First-principles data

| Compound | Symmetry | Case | Method | Remark | Result |
|---|---|---|---|---|---|
| CuFe5Se8 | F-43m | - | PBEsol+SOC | doubtful | theoretical band gap 0.0 eV |
| In2Al4P3As3 | P3m1 | - | revPBE0 | - | theoretical smallest direct gap 2.447 eV |
| PbCd$_{4}$S$_{3}$Te$_{2}$ | I4/mmm | - | MACE-MPA-0 (machine-learned potential) | - | volume 26 Å³ per atom |
| VGe$_{2}$ | P6$_{2}$22 | -2% biaxial strain parallel to (0001) | MACE-MPA-0 (machine-learned potential) | - | energy relative to the unstrained cell 11.63 meV/atom; mean in-plane stress, positive in tension -6.726 GPa |